First-principles data

- ScAl (Pm-3m), free-standing 1 nm diameter [111] nanowire, 24 atoms per repeat, as Al12Sc12, 300 K, current along the wire, by projection on atomic spheres: r2SCAN (remark: partly reconstructed from the ideal cut; magnetic here, unlike the bulk, perhaps spuriously; gapped, so only thermal carriers conduct and the value is very unsure) share of the ballistic conductance (on the undercoordinated atoms) 76.0 %
- Co (Fm$\bar{3}$m, no. 225), isolated 1.1 nm thick (110) slab, decomposed using atomic-sphere projections, conduction along [1$\bar{1}$0] at 300 K, film of 9 atomic planes: PBEsol (remark: a lower magnetic state may have been missed) share of the ballistic conductance (layer 1 from the top) 11.3 %, share of the ballistic conductance (layer 2 from the top) 10.1 %, share of the ballistic conductance (layer 3 from the top) 12.1 %, share of the ballistic conductance (layer 4 from the top) 10.7 %, share of the ballistic conductance (layer 5 from the top) 11.7 %
- OsSi (Pm-3m), free-standing 1.1 nm thick (111) film, 13 atomic layers, both faces Si-terminated, 300 K, current along [10-1], by projection on atomic spheres: r2SCAN share of the ballistic conductance (layer 7 from the top, Si) 3.4 %
- RhSi (P2$_1$3, no. 198), suspended 1.69 nm diameter [100]-oriented nanowire, 82-atom Rh$_{41}$Si$_{41}$ repeat unit, axial transport at 300 K, atomic-sphere projection: r2SCAN (remark: partly reconstructed from the ideal cut) share of the ballistic conductance (on the undercoordinated atoms) 59.0 %
- PtAl (P2$_1$3, no. 198), isolated 1.22 nm thick (100) slab, 10 atomic layers, Al/Pt termination on both surfaces, each cut 0.92 Å above the next Al/Pt layer, ordered Cl adlayer on the top surface at 4.2 atoms/nm², T = 300 K, transport along the higher-conductance in-plane <100> direction, projected onto atomic spheres: r2SCAN share of the ballistic conductance (on the adsorbed Cl) 2.1 %, share of the ballistic conductance (layer 1 from the top, Al/Pt) 11.1 %, share of the ballistic conductance (layer 2 from the top, Al/Pt) 12.7 %, share of the ballistic conductance (layer 3 from the top, Al/Pt) 9.3 %, share of the ballistic conductance (layer 4 from the top, Al/Pt) 8.8 %, share of the ballistic conductance (layer 5 from the top, Al/Pt) 7.9 %
- TaN (Fm$\bar{3}$m, no. 225), isolated 2.92 nm thick (111) slab, 23-atomic-layer slab, Ta termination on both surfaces, 300 K, current ∥ [10$\bar{1}$], atomic-sphere projection: r2SCAN share of the ballistic conductance (layer 7 from the top, Ta) 7.5 %, share of the ballistic conductance (layer 8 from the top, N) 1.3 %, share of the ballistic conductance (layer 9 from the top, Ta) 7.4 %, share of the ballistic conductance (layer 10 from the top, N) 1.4 %, share of the ballistic conductance (layer 11 from the top, Ta) 7.6 %, share of the ballistic conductance (layer 12 from the top, N) 1.4 %
- NbAs (I4$_1$md, no. 109), isolated 1.13 nm thick (112) slab, 10 atomic planes, asymmetric terminations, Nb-terminated upper surface with an ordered array of 3.2 N adatoms per nm², 300 K, current parallel to [1$\bar{1}$0], site-projected within atomic spheres: r2SCAN (remark: magnetic here, unlike the bulk, perhaps spuriously; functionals differ widely on its moments; very sensitive to the Fermi level) share of the ballistic conductance (on the adsorbed N) 1.6 %, share of the ballistic conductance (layer 1 from the top, Nb) 19.3 %, share of the ballistic conductance (layer 2 from the top, As) 3.2 %, share of the ballistic conductance (layer 3 from the top, Nb) 16.5 %, share of the ballistic conductance (layer 4 from the top, As) 2.1 %, share of the ballistic conductance (layer 5 from the top, Nb) 11.9 %
- Os2Al3 (I4/mmm), free-standing 1.88 nm thick (101) film, 31 atomic layers, both faces Al-terminated and cut 0.59 Å above the next Al layer, 300 K, current along [010], by projection on atomic spheres: r2SCAN (remark: magnetic here, unlike the bulk, perhaps spuriously; functionals differ widely on its moments) share of the ballistic conductance (layer 1 from the top, Al) 0.6 %, share of the ballistic conductance (layer 2 from the top, Al) 1.3 %, share of the ballistic conductance (layer 3 from the top, Os) 9.3 %, share of the ballistic conductance (layer 4 from the top, Os) 5.5 %, share of the ballistic conductance (layer 5 from the top, Al) 0.7 %, share of the ballistic conductance (layer 6 from the top, Al) 0.3 %